1. Pb2ZrTiO6 (R3m), C substituting for Pb (CPb), on the 3a site with 9 O neighbours at a mean 2.77 Å: r2SCAN with HSE06 band edges (remark: a charge may not be stable; the host's gap is unsure) transition level above valence band (+2/0) 2.78 eV, transition level below conduction band (+2/0) 1.10 eV
2. CH2CHCHCH2O adsorbed on Rh(211): optB88-vdW//rev-vdW-DF2 (remark: the same calculation in rev-vdW-DF2 missed its lab check) formation energy (against CH4(g), H2O(g) and H2(g)) 2.71 eV
3. P21/c HfO2 with 6.25% of the cations replaced by Gd, charge-balanced by O vacancies at 1.56% site concentration, clamped to the polar phase's (001) plane at -3% biaxial strain, in its own lowest orientation, one quasi-random Hf30Gd2O63 cell: r2SCAN+rVV10 volume per cation site 33.42 Å³, mean in-plane stress (positive if tensile) -14.8 GPa
4. interstitial H near the a-ZrO2/a-SiO2 interface, 4.6 Å into the amorphous ZrO2 from interface 1, bonded to 1 O at charge +1, bonded to 3 Zr at charge -1: hybrid DFT (HSE06) (remark: one site in one model; its depth differs with its charge; this method missed its lab check; includes rebonding) mass-weighted displacement ΔQ between the charge states (+1/-1) 7.1 amu^½ Å
5. Cl-terminated Si(001)-(2×1), reaction Si2H6(g) + Cl* → SiH3* + SiH3Cl(g) (exchange with a surface group; the two bonds swap partners) at a surface Ge atom next to Ge, 2.36 nm² cell: ωB97M-V//r2SCAN+rVV10 (remark: not checked against measurements; includes a rearrangement after desorption) overall barrier (largest rise from any state to a later one, desorption included) 2.13 eV
6. [TiO(H2PO4)2(H2O)3]⁰(aq), octahedral, singlet, ligand bound by 2 phosphoryl O, protonated at phosphoryl O ×4; ligand, in any protonation state: phosphate: ωB97M-V/SMD//B3LYP-D4 with 12 explicit outer waters total intrinsic atomic orbital charge on the outer waters 0.38 e
7. a-HfO2 slab with 6.7 surface OH per nm², inhibitor layer of isopropanol (bound by iPrOH + OH* → C3H7O* + H2O), 1.19 nm² cell, 0.8 molecules per nm²: r2SCAN+rVV10 (remark: one patch of a glass that a learned potential made) fraction of the surface covered by the molecules' van der Waals spheres 0.19, diameter of the widest opening 9.5 Å, mean height of the molecules' top atoms above the surface 2.8 Å
8. a-SiO2 slab with 4.1 surface OH per nm², reaction acetone → C3H6O* (in which the surface's O-Si bond parts), 1.45 nm² cell, gas at 10 Pa: transition-state theory on rev-vdW-DF2//r2SCAN+rVV10 (remark: this method missed its lab check on sticking probabilities; one patch of a glass that a learned potential made; the slab has a lower form; with estimated vibrations) log10 of the net rate per site in s⁻¹, ignoring competing reactions (150 °C) -13.6, log10 of the net rate per site in s⁻¹, ignoring competing reactions (250 °C) -11.3, log10 of the net rate per site in s⁻¹, ignoring competing reactions (350 °C) -9.8, log10 of the net rate per site in s⁻¹, ignoring competing reactions (450 °C) -8.7